{"compound": "Si(NH2)3-NHSiF3 + HF reaction in water (Si–N bond breaking, silicon nitride cluster model)", "system": "3 further explicit waters, etchant at 1 mol/L, associative path", "method": "PBE0-D3(BJ)/SMD//B3LYP-D4", "remark": "this method missed its lab check; in ωB97M-V/SMD it lies below a neighboring minimum, so is no barrier from that side", "Gibbs energy of the second transition state relative to the separated reactants (2 H transfers, 25 °C) [kJ/mol]": -22.4}
{"compound": "Ge–Si bond cleavage in GeHF2-SiH3 (a cluster model of SiGe) by OH⁻ in aqueous solution", "system": "3 further explicit waters, etchant at 1 mol/L, associative path", "method": "DLPNO-CCSD(T)/CBS//B3LYP-D4 plus ωB97M-V/SMD solvation", "remark": "this method missed its lab check; no saddle was found, so a constrained structure stands in for it", "Gibbs energy of the second transition state relative to the separated reactants (Ge-Si breaks, 25 °C) [kJ/mol]": 87.2}
{"compound": "Ge–Si bond oxidation in Ge(SiH3)(OH)2-SiH3 (SiGe cluster model) by aqueous H2O2", "system": "6 further explicit waters, etchant at 1 mol/L, multistep oxidation", "method": "PBE0-D3(BJ)/SMD//B3LYP-D4", "remark": "this method missed its lab check; no saddle was found, so a constrained structure stands in for it", "Gibbs energy of the second transition state relative to the separated reactants (Ge-Si breaks, 25 °C) [kJ/mol]": 62.6}
{"compound": "Ge–Te bond oxidation in GeH2(OH)-TeGeH3 (GeTe cluster model) by aqueous Br2", "system": "3 further explicit waters, etchant at 1 mol/L, multistep oxidation", "method": "LC-ωPBE-D3(BJ)/SMD//B3LYP-D4", "remark": "this method missed its lab check; the vibrations don't confirm a saddle", "Gibbs energy of the second transition state relative to the separated reactants (Ge-O forms, Ge-Te breaks and Br-Br breaks, 25 °C) [kJ/mol]": -39.8}
{"compound": "Si–Ge bond cleavage in Si(GeH3)(OH)2-GeH3 (a cluster model of SiGe) by OH⁻ in aqueous solution", "system": "3 further explicit waters, etchant at 1 mol/L, associative path", "method": "ωB97M-V/C-PCM//B3LYP-D4", "remark": "this method missed its lab check; in ωB97M-V/SMD it lies below a neighboring minimum, so is no barrier from that side", "Gibbs energy of the second transition state relative to the separated reactants (Si-Ge breaks, 25 °C) [kJ/mol]": -13.0}
{"compound": "the aqueous cleavage of the Si-O bond of Si(OH)2F-OSiH3 (a cluster model of SiO2) by HF with H3O⁺", "system": "3 further explicit waters, etchant at 1 mol/L, its parts already together, associative path", "method": "ωB97M-V/SMD//B3LYP-D4", "remark": "this method missed its lab check; in ωB97M-V/SMD it lies below a neighboring minimum, so is no barrier from that side", "Gibbs energy of the second transition state relative to the separated reactants (H transfer, 25 °C) [kJ/mol]": 29.2}
{"compound": "the aqueous cleavage of the Si-N bond of Si(OH)3-NHCH3 (a cluster model of SiCN) by water (helped by H3PO4)", "system": "3 further explicit waters, etchant at 1 mol/L, associative path", "method": "ωB97M-V/SMD//B3LYP-D4", "remark": "this method missed its lab check; in ωB97M-V/SMD it lies below a neighboring minimum, so is no barrier from that side", "Gibbs energy of the second transition state relative to the separated reactants (H transfer, 25 °C) [kJ/mol]": -16.1}
{"compound": "neutral aqueous hydrolysis of GaCl2(H2O)–PH2 (a cluster mimicking GaP) at the Ga–P bond", "system": "3 further explicit waters, in pure water, hydrolysis", "method": "r2SCAN-D4/SMD//B3LYP-D4", "remark": "this method missed its lab check; in ωB97M-V/SMD it lies below a neighboring minimum, so is no barrier from that side; includes the metal's uptake of water; the metal may hold too few waters", "Gibbs energy of the second transition state relative to the separated reactants (Ga-P breaks, 25 °C) [kJ/mol]": 6.3}
{"compound": "aqueous-phase Ge–H bond breaking induced by OH⁻ in the Ge(SiH3)2(OH)–H cluster representing SiGe", "system": "3 further explicit waters, etchant at 1 mol/L, associative path", "method": "PBE0-D3(BJ)/SMD//B3LYP-D4", "remark": "this method missed its lab check; no saddle was found, so a constrained structure stands in for it", "Gibbs energy of the second transition state relative to the separated reactants (Ge-H breaks, 25 °C) [kJ/mol]": 100.9}
{"compound": "the aqueous cleavage of the Si-Ge bond of SiH2(GeH3)-GeH3 (a cluster model of SiGe) by HF2⁻ with NH4⁺", "system": "3 further explicit waters, etchant at 1 mol/L, its parts already together, associative path", "method": "LC-ωPBE-D3(BJ)/SMD//B3LYP-D4", "remark": "this method missed its lab check; no saddle was found, so a constrained structure stands in for it; in ωB97M-V/SMD it lies below a neighboring minimum, so is no barrier from that side", "Gibbs energy of the second transition state relative to the separated reactants (Si-Ge breaks, 25 °C) [kJ/mol]": 99.9}
{"compound": "the aqueous cleavage of the Si-N bond of Si(NH2)2(OH)-NHSiH3 (a cluster model of silicon nitride) by HF", "system": "3 further explicit waters, etchant at 1 mol/L, associative path", "method": "ωB97M-V/SMD//B3LYP-D4", "remark": "this method missed its lab check; in ωB97M-V/SMD it lies below a neighboring minimum, so is no barrier from that side", "Gibbs energy of the second transition state relative to the separated reactants (H transfer, 25 °C) [kJ/mol]": -7.2, "Gibbs energy of the fifth transition state relative to the separated reactants (H transfer, 25 °C) [kJ/mol]": -22.2, "Gibbs energy of the seventh transition state relative to the separated reactants (Si-N breaks, 25 °C) [kJ/mol]": -15.6}
{"compound": "aqueous-phase HF attack cleaving the B–O linkage of a BF2-OSi(OH)3 cluster representing borosilicate glass", "system": "3 further explicit waters, etchant at 1 mol/L, associative path", "method": "ωB97M-V/SMD//B3LYP-D4", "remark": "this method missed its lab check; no saddle was found, so a constrained structure stands in for it", "Gibbs energy of the second transition state relative to the separated reactants (B-O breaks and H transfer, 25 °C) [kJ/mol]": 37.8}
{"compound": "the aqueous cleavage of the Si-O bond of Si(OH)2F-OSiH3 (a cluster model of SiO2) by water", "system": "3 further explicit waters, in pure water, associative path", "method": "PBE0-D3(BJ)/SMD//B3LYP-D4", "remark": "this method missed its lab check; in ωB97M-V/SMD it lies below a neighboring minimum, so is no barrier from that side", "Gibbs energy of the second transition state relative to the separated reactants (H transfer, 25 °C) [kJ/mol]": 42.8}
{"compound": "aqueous cleavage of the Si-O bond of Si(CH3)(OH)2-OSiH3 (a cluster model of a low-k organosilicate) by HF with acetic acid", "system": "3 further explicit waters, etchant at 1 mol/L, its parts already together, associative path", "method": "ωB97M-V/SMD//B3LYP-D4", "remark": "this method missed its lab check; in ωB97M-V/SMD it lies below a neighboring minimum, so is no barrier from that side", "Gibbs energy of the second transition state relative to the separated reactants (H transfer, 25 °C) [kJ/mol]": 47.1}
{"compound": "Si-N bond breaking in silicon nitride (modeled by the cluster Si(OH)3-NHSiH3) by an aqueous etchant of HF plus H3PO4", "system": "3 further explicit waters, etchant at 1 mol/L, its parts already together, associative path", "method": "ωB97M-V/SMD//B3LYP-D4", "remark": "this method missed its lab check; in ωB97M-V/SMD it lies below a neighboring minimum, so is no barrier from that side", "Gibbs energy of the second transition state relative to the separated reactants (Si-N breaks, 25 °C) [kJ/mol]": -7.6}
{"compound": "Ge-Ge bond oxidation by aqueous H2O2 in wet etching of germanium (modeled as a GeF3-GeH3 cluster)", "system": "3 further explicit waters, etchant at 1 mol/L, multistep oxidation", "method": "PBE0-D3(BJ)/SMD//B3LYP-D4", "remark": "this method missed its lab check; the vibrations don't confirm a saddle", "Gibbs energy of the second transition state relative to the separated reactants (Ge-O forms and 2 H transfers, 25 °C) [kJ/mol]": 66.0}
{"compound": "cleavage of the Si–O bond by aqueous F⁻ in the Si(OH)F2-OSiH3 cluster model of SiO2", "system": "2 further explicit waters, etchant at 1 mol/L, associative path", "method": "ωB97M-V/SMD//B3LYP-D4", "remark": "this method missed its lab check; in ωB97M-V/SMD it lies below a neighboring minimum, so is no barrier from that side", "Gibbs energy of the second transition state relative to the separated reactants (Si-O forms, 25 °C) [kJ/mol]": -0.4}
{"compound": "In–As bond oxidation in InCl2(H2O)-AsH2 (InAs cluster model) by aqueous H2O2", "system": "3 further explicit waters, etchant at 1 mol/L, multistep oxidation", "method": "PBE0-D3(BJ)/SMD//B3LYP-D4", "remark": "this method missed its lab check; no saddle was found, so a constrained structure stands in for it; includes the metal's uptake of water; the metal may hold too few waters", "Gibbs energy of the second transition state relative to the separated reactants (In-As breaks, 25 °C) [kJ/mol]": -233.5}
{"compound": "the aqueous cleavage of the Si-Si bond of Si(OH)3-SiH3 (a cluster model of silicon) by OH⁻", "system": "no further explicit waters, etchant at 1 mol/L, associative path", "method": "PBE0-D3(BJ)/SMD//B3LYP-D4", "remark": "this method missed its lab check; in ωB97M-V/SMD it lies below a neighboring minimum, so is no barrier from that side; with so few waters the separated reactants lie too high, so the etchant seems too reactive", "Gibbs energy of the second transition state relative to the separated reactants (Si-Si breaks, 25 °C) [kJ/mol]": -40.0}
{"compound": "aqueous-phase Si–F hydrolysis of SiH3-F by H2O", "system": "3 further explicit waters, in pure water, associative path", "method": "r2SCAN-D4/SMD//B3LYP-D4", "remark": "this method missed its lab check; in ωB97M-V/SMD it lies below a neighboring minimum, so is no barrier from that side", "Gibbs energy of the second transition state relative to the separated reactants (2 H transfers, 25 °C) [kJ/mol]": 47.2, "Gibbs energy of the third transition state relative to the separated reactants (Si-F breaks and 2 H transfers, 25 °C) [kJ/mol]": 50.4}
{"compound": "breaking of the silicon–silicon bond in SiH3-SiH3 (a molecular model of silicon) by the HF2⁻ ion in water", "system": "3 further explicit waters, etchant at 1 mol/L, associative path", "method": "LC-ωPBE-D3(BJ)/SMD//B3LYP-D4", "remark": "this method missed its lab check; no saddle was found, so a constrained structure stands in for it; in ωB97M-V/SMD it lies below a neighboring minimum, so is no barrier from that side", "Gibbs energy of the second transition state relative to the separated reactants (Si-Si breaks, 25 °C) [kJ/mol]": 112.1}
{"compound": "aqueous cleavage of the Si-O bond of Si(OH)3-OH by HF2⁻ with NH4⁺", "system": "3 further explicit waters, etchant at 1 mol/L, its parts already together, associative path", "method": "PBE0-D3(BJ)/SMD//B3LYP-D4", "remark": "this method missed its lab check; in ωB97M-V/SMD it lies below a neighboring minimum, so is no barrier from that side", "Gibbs energy of the second transition state relative to the separated reactants (H transfer, 25 °C) [kJ/mol]": 34.0}
{"compound": "H3O⁺-assisted Si–N scission of Si(OSiH3)(NH2)2-NHSiH3 (SiON cluster model) by HF in water", "system": "3 further explicit waters, etchant at 1 mol/L, its parts already together, associative path", "method": "r2SCAN-D4/SMD//B3LYP-D4", "remark": "this method missed its lab check; in ωB97M-V/SMD it lies below a neighboring minimum, so is no barrier from that side", "Gibbs energy of the second transition state relative to the separated reactants (2 H transfers, 25 °C) [kJ/mol]": -62.6, "Gibbs energy of the fourth transition state relative to the separated reactants (H transfer, 25 °C) [kJ/mol]": -83.3}
{"compound": "aqueous cleavage of the Si-N bond of Si(OH)3-NHSiH3 (a cluster model of silicon nitride) by water (helped by acetic acid)", "system": "3 further explicit waters, etchant at 1 mol/L, associative path", "method": "LC-ωPBE-D3(BJ)/SMD//B3LYP-D4", "remark": "this method missed its lab check; in ωB97M-V/SMD it lies below a neighboring minimum, so is no barrier from that side", "Gibbs energy of the second transition state relative to the separated reactants (H transfer, 25 °C) [kJ/mol]": 18.0}
{"compound": "aqueous cleavage of the Si-F bond of Si(OSiH3)3-F (a cluster model of fluorinated SiO2) by water (helped by NH4⁺)", "system": "3 further explicit waters, etchant at 1 mol/L, associative path", "method": "ωB97M-V/C-PCM//B3LYP-D4", "remark": "this method missed its lab check; in ωB97M-V/SMD it lies below a neighboring minimum, so is no barrier from that side", "Gibbs energy of the second transition state relative to the separated reactants (H transfer, 25 °C) [kJ/mol]": 73.6}
{"compound": "NH3-assisted hydrolysis of the In–P bond in the InP cluster model In(OH)2(H2O)-PH2 in aqueous solution", "system": "3 further explicit waters, etchant at 1 mol/L, hydrolysis", "method": "ωB97M-V/SMD//B3LYP-D4", "remark": "this method missed its lab check; in ωB97M-V/SMD it lies below a neighboring minimum, so is no barrier from that side; includes the metal's uptake of water; the metal may hold too few waters", "Gibbs energy of the second transition state relative to the separated reactants (In-P breaks, 25 °C) [kJ/mol]": 24.4}
{"compound": "neutral aqueous hydrolysis of Si(OSiH3)2(OCH3)–OSiH3 (a cluster mimicking SiO2) at the Si–O bond", "system": "3 further explicit waters, in pure water, associative path", "method": "LC-ωPBE-D3(BJ)/SMD//B3LYP-D4", "remark": "this method missed its lab check; in ωB97M-V/SMD it lies below a neighboring minimum, so is no barrier from that side", "Gibbs energy of the second transition state relative to the separated reactants (H transfer, 25 °C) [kJ/mol]": 80.0, "Gibbs energy of the third transition state relative to the separated reactants (H transfer, 25 °C) [kJ/mol]": 77.1, "Gibbs energy of the fourth transition state relative to the separated reactants (Si-O breaks, 25 °C) [kJ/mol]": 76.1}
{"compound": "attack of aqueous F⁻, accompanied by NH4⁺, that breaks the Si–Si bond of the Si cluster model SiH2(SiH3)-SiH3", "system": "3 further explicit waters, etchant at 1 mol/L, its parts already together, associative path", "method": "LC-ωPBE-D3(BJ)/SMD//B3LYP-D4", "remark": "this method missed its lab check; no saddle was found, so a constrained structure stands in for it; in ωB97M-V/SMD it lies below a neighboring minimum, so is no barrier from that side", "Gibbs energy of the second transition state relative to the separated reactants (Si-Si breaks, 25 °C) [kJ/mol]": 114.1}
{"compound": "hydrolytic Si–N scission by the acid H3O⁺(aq) in a Si(NHSiH3)2(NH2)-NHSiH3 cluster representing silicon nitride", "system": "3 further explicit waters, etchant at 1 mol/L, associative path", "method": "PBE0-D3(BJ)/SMD//B3LYP-D4", "remark": "this method missed its lab check; in ωB97M-V/SMD it lies below a neighboring minimum, so is no barrier from that side", "Gibbs energy of the second transition state relative to the separated reactants (H transfer, 25 °C) [kJ/mol]": 6.3}
{"compound": "aqueous Si–N bond cleavage in Si(NH2)3-NH2 (Si3N4 cluster model) by H2O with the assistance of H2SO4", "system": "3 further explicit waters, etchant at 1 mol/L, its parts already together, associative path", "method": "ωB97M-V/SMD//B3LYP-D4", "remark": "this method missed its lab check; in ωB97M-V/SMD it lies below a neighboring minimum, so is no barrier from that side", "Gibbs energy of the second transition state relative to the separated reactants (H transfer, 25 °C) [kJ/mol]": -71.6}
{"compound": "Ge-H oxidation of GeH(GeH3)F-H (Ge cluster model) by CH3COOOH(aq)", "system": "3 further explicit waters, etchant at 1 mol/L, multistep oxidation", "method": "ωB97M-V/C-PCM//B3LYP-D4", "remark": "this method missed its lab check; probably too high, as this functional overestimates saddles with a long O-O bond", "Gibbs energy of the second transition state relative to the separated reactants (Ge-O forms, H-O forms, Ge-H breaks and O-O breaks, 25 °C) [kJ/mol]": 135.5}
{"compound": "aqueous-phase reaction of OH⁻ with the hydrogen-terminated Si10 cage that cleaves the Si(OH)2-Si bond at an edge site representing the (100) surface", "system": "3 further explicit waters, etchant at 1 mol/L, associative path", "method": "ωB97M-V/SMD//B3LYP-D4", "remark": "this method missed its lab check; in ωB97M-V/SMD it lies below a neighboring minimum, so is no barrier from that side", "Gibbs energy of the second transition state relative to the separated reactants (Si-Si breaks, 25 °C) [kJ/mol]": -4.9}